Computed values

We ran PET-OMat-S+D3(BJ) (machine-learned potential) on CdSiSbAs in I212121 and found that its formation energy is 0.1 eV/atom. When a two-dimensional structure of monoclinic MnCo2Se6 in C2/m, no. 12 (1 layer) is calculated with MS-B86bl (remark: doubtful: it includes the strain energy of another functional's geometry), the formation energy is -0.4 eV/atom. We ran LDA on a two-dimensional structure of triclinic Sb2SeTe2 in P-1, no. 2 (1 layer) (remark: doubtful: it includes the strain energy of another functional's geometry) and found that its formation energy is -0.1 eV/atom. We ran r2SCAN on ScMn2Ga4 in I4/mmm and found that its formation energy is -0.4 eV/atom. When Si8C2Sn5Ge in Amm2 is calculated with HSE06 (remark: doubtful: it includes the strain energy of another functional's geometry), the formation energy is 0.4 eV/atom. We ran SevenNet-0 (machine-learned potential) on Mo3Ti2S5Se5 in Cm (remark: doubtful: it includes the strain energy of another functional's geometry) and found that its formation energy is -0.9 eV/atom. We ran TM on tetragonal MoWNi6Ga4 in I4/mmm, no. 139 (remark: doubtful: it includes the strain energy of another functional's geometry) and found that its formation energy is -0.3 eV/atom. We ran r²SCAN+SOC on tetragonal LaRuIrB2 in I-4m2, no. 119 and found that its formation energy is -0.7 eV/atom. When cubic CaRhP in P213, no. 198 is calculated with vdW-DF3-opt1 (remark: doubtful: it includes the strain energy of another functional's geometry), the formation energy is -1.1 eV/atom. We ran MACE-MPA-0 (machine-learned potential) on La2ZnTiO6 in P21/c and found that its formation energy is -3.1 eV/atom. When orthorhombic Ta6C5N in Amm2, no. 38 is calculated with PET-MAD-S 1.6 (machine-learned potential), the formation energy is -0.5 eV/atom. We ran BEEF-vdW on tetragonal Fr2MoOCl5 in I4mm, no. 107 (remark: doubtful: it includes the strain energy of another functional's geometry) and found that its formation energy is -1.7 eV/atom. When tetragonal Nb5Se2 in I4/mmm, no. 139 is calculated with PET-MAD-S 1.6 (machine-learned potential) (remark: doubtful: it includes the strain energy of another functional's geometry), the formation energy is -0.5 eV/atom. We ran OFR2 on Ir2InGa in P4/mmm (remark: doubtful: it includes the strain energy of another functional's geometry) and found that its formation energy is -0.3 eV/atom. When orthorhombic Ca3VN3 in Cmcm, no. 63 is calculated with MACE-MPA-0 (machine-learned potential), the formation energy is -1.1 eV/atom. When monoclinic Sb4As2Te3S in Cm, no. 8 is calculated with PET-OMat-S (machine-learned potential) (remark: doubtful: it includes the strain energy of another functional's geometry), the formation energy is -0.1 eV/atom. When Ga4Te5Se in P1 is calculated with PET-OMat-S+D3(BJ) (machine-learned potential), the formation energy is -0.3 eV/atom. When HfSc2MnRu2 in I4/mmm is calculated with MACE-MPA-0 (machine-learned potential), the formation energy is -0.5 eV/atom. We ran HSE06 on tetragonal IrRh3 in I4/mmm, no. 139 (remark: doubtful: it includes the strain energy of another functional's geometry) and found that its formation energy is 0.0 eV/atom. When orthorhombic NbV2W9 in Immm, no. 71 is calculated with r²SCAN+SOC, the formation energy is -0.1 eV/atom. We ran r²SCAN+rVV10 on a sheet of LaPtI in P-3m1 (1 layer) (remark: doubtful: it includes the strain energy of another functional's geometry) and found that its formation energy is -1.6 eV/atom. We ran HSE06+D3(BJ) on a two-dimensional structure of monoclinic SnSb3Te6 in Cm, no. 8 (1 layer) (remark: doubtful: it includes the strain energy of another functional's geometry) and found that its formation energy is 0.0 eV/atom. We ran PET-OMAD-S (machine-learned potential) on monoclinic Ta3NbW8 in Cm, no. 8 and found that its formation energy is -0.1 eV/atom. We ran PBEsol on tetragonal La2SnO in P4/nmm, no. 129 and found that its formation energy is -1.9 eV/atom. We ran BEEF-vdW on orthorhombic La2Ir2Cu in Immm, no. 71 (remark: doubtful: it includes the strain energy of another functional's geometry) and found that its formation energy is -0.6 eV/atom. We ran r2SCAN on trigonal BeZnTe2 in P3m1, no. 156 and found that its formation energy is -0.5 eV/atom. We ran r2SCAN on rhombohedral Ti5Ga2N3 in R-3m, no. 166 and found that its formation energy is -1.5 eV/atom. When monoclinic GaSi2GeC3N in Pm, no. 6 is calculated with SCAN (remark: doubtful: it includes the strain energy of another functional's geometry), the formation energy is -0.2 eV/atom. When monoclinic TaNbV10 in C2/m, no. 12 is calculated with HSE06, the formation energy is 0.0 eV/atom. We ran PBEsol on monoclinic Mg3WO6 in P21/c, no. 14 and found that its formation energy is -2.6 eV/atom. When TaWS3Se in Pm is calculated with HSE06+D3(BJ) (remark: doubtful: it includes the strain energy of another functional's geometry), the formation energy is -1.0 eV/atom. We ran SevenNet-0+D3(BJ) (machine-learned potential) on rhombohedral MgZrO3 in R3c, no. 161 and found that its formation energy is -3.2 eV/atom.